Simulation summary

Crystal & Case & Functional & Remark & Result \\
\hline
clean monoclinic HfO$_{2}$($\bar{1}$11) slab & surface Hf atom (bonded to 6 O, and to S of the adsorbate; 1.1 Å below the adsorbate-free surface's top heavy atom) beside intact adsorbed MeSH, adsorbed at an areal density of 0.76/nm² & r²SCAN ΔSCF on r²SCAN+rVV10 geometries & its lab check passed, but had no case like this; at best metastable, as a reacted form is lower; less sure for a transition metal in a compound & hafnium 4f7/2 core-electron binding energy shift (ΔCEBE) from the same level in the substrate 0.15 eV; Hf 4f7/2 CLS in the initial-state approximation, relative to the substrate peak 0.15 eV; final-state (screening) contribution to the Hf 4f7/2 binding energy shift from the substrate line 0.00 eV \\
initially unpassivated rhodium (111) surface with fluorine adsorbed to an areal density of 12.1 atoms/nm² & removal of one surface atom as Rh(g), cell area 0.75 nm² & rev-vdW-DF2//r²SCAN+rVV10 & not checked against measurements; a rebuilt layer, which a real surface needn't reach; an upper bound; r2SCAN+rVV10's magnetism here may be an artefact & lowest removal energy found among the sites, with any ligands supplied by the surface 6.42 eV \\
OSG network (SiCOH) of composition Si$_{30}$C$_{10}$O$_{55}$H$_{30}$ with a third as many CH3 groups as silicon atoms & reaction Si-CH3 + HBr → Si-Br + CH4 of one molecule with one Si-CH3 bond, at one 1.84 Å bond picked for a low product, with the attacked Si bonded to 3 O and 1 C, and the leaving C to 3 H and 1 Si at angles of 111°, 111° and 111° to the bond, with the molecule beside it, before it reacts & r²SCAN+rVV10 & the glass is a bond-switching model & attacked-Si Bader charge 3.16 e; Bader charge q(C) of the leaving atom -0.76 e; q$_{Bader}$(Br of the molecule) -0.19 e; partial charge (Bader) on the transferred H 0.18 e \\
gallium(III) arsenide & $\mathrm{H_{i}}$-$\mathrm{As_{Ga}}$, N↑ − N↓ equivalent to 0 μB at q = +1 and 1 μB at q = 0, higher-lying local minimum at q = +1 & DD-r²SCAN & one charge is never the lowest (negative U) & ΔQ in the one-dimensional configuration coordinate diagram (+1/0) 1.49 amu^½ Å; maximum ionic displacement between the +1 and 0 charge states 0.06 Å \\